First-principles data

Within DLPNO-CCSD(T)/CBS//B3LYP-D4 plus ωB97M-V/SMD solvation with no outer waters, the formation of the neutral aqueous complex [AuCl(H2O)] from [Au(H2O)2]⁺ and Cl⁻ with release of H2O (remark: the same calculation in ωB97M-V/SMD missed its lab check; the method's mean absolute error on like measurements is 9.5 log units) is found to have a log10 of the binding constant at 25 °C of 20.7. Within ωB97M-V/SMD//B3LYP-D4 with 12 explicit outer waters plus a DLPNO-CCSD(T) correction found without them, [Zn(H2O)6]²⁺ + Br⁻ = [ZnBr(H2O)5]⁺ + H2O in aqueous solution (remark: the same calculation in ωB97M-V/SMD missed its lab check; the method's mean absolute error on like measurements is 2.3 log units) is found to have a log10 of the binding constant at 25 °C of 0.5. the aqueous equilibrium [Al(H2O)6]³⁺ + C6H4O2²⁻ ⇌ [Al(C6H4O2)(H2O)4]⁺ + 2 H2O (ligand, in any protonation state: catecholate) was studied in ωB97M-V/C-PCM//B3LYP-D4 with no outer waters (remark: the same calculation in ωB97M-V/SMD missed its lab check), where its log10 of the binding constant at 25 °C equals 57.5. the aqueous equilibrium [TeF5]⁻ + F⁻ ⇌ [TeF6]²⁻ was studied in PBE0-D3(BJ)/SMD//B3LYP-D4 with no outer waters (remark: the same calculation in ωB97M-V/SMD missed its lab check; the method's mean absolute error on like measurements is 8.8 log units), where its log10 of the binding constant at 25 °C equals -2.4. Within PBE0-D3(BJ)/SMD//B3LYP-D4 with 12 explicit outer waters, the reaction of [Pt(H2O)4]²⁺ with CH2N5⁻ in water to give [Pt(CH3N5)(OH)(H2O)2]⁺ and H2O (ligand, in any protonation state: 5-aminotetrazolate) (remark: the same calculation in ωB97M-V/SMD missed its lab check; the method's mean absolute error on like measurements is 2.2 log units) is found to have a log10 of the binding constant at 25 °C of 13.1. Within ωB97M-V/C-PCM//B3LYP-D4 with no outer waters, [Ru(H2O)6]³⁺(aq) + C3H10N2(aq) ⇌ [Ru(C3H10N2)(H2O)4]³⁺(aq) + 2 H2O (ligand, in any protonation state: 1,3-diaminopropane) (remark: the same calculation in ωB97M-V/SMD missed its lab check) is found to have a log10 of the binding constant at 25 °C of 34.7. the replacement of H2O in [NbF5(H2O)2] by F⁻ to form [NbF6(H2O)]⁻ in aqueous solution was studied in PBE0-D3(BJ)/SMD//B3LYP-D4 with 12 explicit outer waters (remark: the same calculation in ωB97M-V/SMD missed its lab check; the method's mean absolute error on like measurements is 2.2 log units), where its log10 of the binding constant at 25 °C equals 4.1. the binding of H3SiO4⁻ to [Ni(H3SiO4)(H2O)5]⁺ in water to form [Ni(H3SiO4)2(H2O)4] and H2O (ligand, in any protonation state: silicate) was studied in LC-ωPBE-D3(BJ)/SMD//B3LYP-D4 with no outer waters (remark: the same calculation in ωB97M-V/SMD missed its lab check; the method's mean absolute error on like measurements is 8.8 log units), where its log10 of the binding constant at 25 °C equals 7.7. Within PBE0-D3(BJ)/SMD//B3LYP-D4 with 12 explicit outer waters, the reaction [Ag(H2O)4]⁺ + C3H3N2⁻ ⇌ [Ag(C3H4N2)(OH)] + 3 H2O in aqueous solution (ligand, in any protonation state: imidazole) (remark: the same calculation in ωB97M-V/SMD missed its lab check; the method's mean absolute error on like measurements is 2.2 log units) is found to have a log10 of the binding constant at 25 °C of 8.5. the ligand exchange reaction [Ni(H2O)6]²⁺ + N2H4 → [Ni(N2H4)(H2O)5]²⁺ + H2O in water (ligand, in any protonation state: hydrazine) was studied in r2SCAN-D4/SMD//B3LYP-D4 with no outer waters (remark: the same calculation in ωB97M-V/SMD missed its lab check; the method's mean absolute error on like measurements is 8.8 log units), where its log10 of the binding constant at 25 °C equals 7.1. the reaction [Cu(H2O)4]⁺ + C5HF6O2⁻ ⇌ [Cu(C5HF6O2)(H2O)2] + 2 H2O in aqueous solution (ligand, in any protonation state: hexafluoroacetylacetonate) was studied in ωB97M-V/C-PCM//B3LYP-D4 with no outer waters (remark: the same calculation in ωB97M-V/SMD missed its lab check), where its log10 of the binding constant at 25 °C equals 5.4. Within ωB97M-V/C-PCM//B3LYP-D4 with no outer waters, the aqueous equilibrium [Fe(H2O)6]³⁺ + SO3²⁻ ⇌ [Fe(SO3)(H2O)5]⁺ + H2O (ligand, in any protonation state: sulfite) (remark: the same calculation in ωB97M-V/SMD missed its lab check) is found to have a log10 of the binding constant at 25 °C of 42.3. Cu(C3H4N2)(OH)(aq) + C3H3N2⁻ = Cu(C3H3N2)2⁻ + H2O (ligand, in any protonation state: pyrazole) was studied in ωB97M-V/C-PCM//B3LYP-D4 with no outer waters (remark: the same calculation in ωB97M-V/SMD missed its lab check), where its log10 of the binding constant at 25 °C equals 10.7. Within ωB97M-V/C-PCM//B3LYP-D4 with no outer waters, the aqueous equilibrium [Al(C2H5NO2)(OH)(H2O)4]²⁺ + C2H4NO2⁻ ⇌ [Al(C2H4NO2)2(H2O)2]⁺ + 3 H2O (ligand, in any protonation state: glycinate) (remark: the same calculation in ωB97M-V/SMD missed its lab check) is found to have a log10 of the binding constant at 25 °C of 22.2. Within ωB97M-V/C-PCM//B3LYP-D4 with no outer waters, the aqueous-phase reaction [Pb(H2O)6]²⁺ + C6H5N3 → [Pb(C6H5N3)(H2O)4]²⁺ + 2 H2O (ligand, in any protonation state: benzotriazole) (remark: the same calculation in ωB97M-V/SMD missed its lab check) is found to have a log10 of the binding constant at 25 °C of -1.9. Within ωB97M-V/SMD//B3LYP-D4 with no outer waters, the aqueous equilibrium [Mn(H2O)6]²⁺ + C6H5N3 ⇌ [Mn(C6H5N3)(H2O)5]²⁺ + H2O (ligand, in any protonation state: benzotriazole) (remark: this method missed its lab check; the method's mean absolute error on like measurements is 8.1 log units) is found to have a log10 of the binding constant at 25 °C of -0.8 and a standard Gibbs energy of reaction at 25 °C of 4.4 kJ/mol.